Simulation summary

gaseous HNMe2, name: dimethylamine; binary-encounter-Bethe (BEB) theory on G0W0 levels//ωB97X-D3(BJ) (remark: this method missed its lab check); peak total electron-impact ionization cross section: 8.86 Å²
aluminum nitride AlN, complex of an O atom occupying a N lattice site and a Zn atom occupying an Al lattice site, charge 0, atom: Al with 1 O at 1.87 Å and 3 N at 1.87 to 1.88 Å, 1.9 Å from the defect; r2SCAN ΔSCF (remark: such values missed their lab check, which had only other elements); core-level Al 2p binding-energy shift (relative to the perfect crystal): 0.61 eV; initial-state part of the Al 2p shift (relative to the perfect crystal): 0.53 eV; final-state (screening) part of the Al 2p shift (relative to the perfect crystal): 0.08 eV
hafnium zirconium oxide HfZrO4 (#7), complex of a C atom occupying an O lattice site and a Ta atom occupying a Hf lattice site, polar orthorhombic phase, Hf and Zr in alternate (001) planes, charge -3, at a 4-fold site of O, C1 symmetry, local vibrational mode: the only one; r²SCAN; share of the mode's kinetic energy (on the defect's C): 0.84
zinc-blende ZnS (F-43m), interstitial H, net spin 0 μB at charge +1 and 1 μB at charge 0; HISS (remark: a lower electronic state was found; one charge is never the lowest (negative U); one vibration describes it poorly; from an extrapolated curve; such values missed their lab check); Huang Rhys factor (charge 0, from the geometry of charge +1): 54